Calculated properties

r2SCAN ΔSCF on r2SCAN+rVV10 geometries run on clean Rh(111), surface Rh atom (bonded to 9 Rh, and to 2 C of the adsorbate; 0.2 Å above the adsorbate-free surface's top heavy atom) beside intact adsorbed dicobalt hexacarbonyl tert-butylacetylene, adsorbed at an areal density of 1.01/nm² (remark: its lab check passed, but had no case like this; partly dissociated, with a bond stretched by over 18%; at best metastable, as a reacted form is lower) finished: initial-state contribution to the Rh 3d5/2 core-level shift relative to the substrate peak = -0.29 eV, Rh 3d5/2 XPS shift due to final-state effects, measured from the substrate's own peak = 0.20 eV